Computed values

Q: What does rev-vdW-DF2//r2SCAN+rVV10 give for the reaction O-[C4H12NSi]* + TiCl4 → O-TiCl3* + [C4H12NSi]Cl at a full inhibitor layer of bis(dimethylamino)dimethylsilane (bound by SiMe2(NMe2)2 + H* → SiC4H12N* + C2H7N; 2.1 per nm²), less one molecule per cell, on amorphous SiO$_{2}$ with 4.1×10¹⁴ OH/cm² (1.45 nm² supercell) (remark: not checked against measurements; one patch of a glass that a learned potential made; the reference layer relaxed to a lower form; the slab has a lower form)?
A: The transition-state level, with the zero of energy at the separated reactants is 1.35 eV, the activation barrier from the adsorbed state is 1.62 eV, the ΔE$_{r}$ for forming the adsorbed products from the non-interacting reactants is 0.15 eV and the net reaction energy with reactants and products at infinite separation is 0.43 eV.

Q: What does RPBE give for a 3-atom Ru cluster on Cu(100) (unreacted with the surface) (remark: the same calculation in r2SCAN+rVV10 missed its lab check; the heaped form may be barely stable, or a saddle)?
A: The energy of the heaped or upright form less the flat-lying form is 1.00 eV.

Q: What does RPBE give for 2-atom silver cluster on the (111) surface of silver (lowest-energy geometry found, no chemical reaction with the support) (remark: the same calculation in r2SCAN+rVV10 missed its lab check)?
A: The −E$_{form}$ per atom of the adsorbed cluster, relative to isolated adatoms (positive = stable) is 0.03 eV, the E_(N−1) + E$_{1}$ − E$_{N}$ (adsorbed clusters and isolated adatom) is 0.05 eV, the formation energy per metal atom (reference: bulk metal) is 0.45 eV and the average binding energy per atom of the supported cluster, free-atom reference (positive = bound) is 1.57 eV.

Q: What does r2SCAN+rVV10//rev-vdW-DF2 give for the reaction Ti(CH3CH(CH3)O)4(g) + 2 SiH2Cl2(g) → TiSi2(s) + 4 CH3C(CH3)O(g) + 2 H2(g) + 4 HCl(g) (remark: this method missed its lab check, putting depositions too far uphill)?
A: The electronic energy change of the reaction, ΔE is 9.14 eV, the thermodynamic driving force as ΔG of reaction at 200 °C, each gas at 1 bar is 3.53 eV, the thermodynamic driving force as ΔG of reaction at 300 °C, each gas at 1 bar is 2.52 eV and the thermodynamic driving force as ΔG of reaction at 400 °C, each gas at 1 bar is 1.51 eV.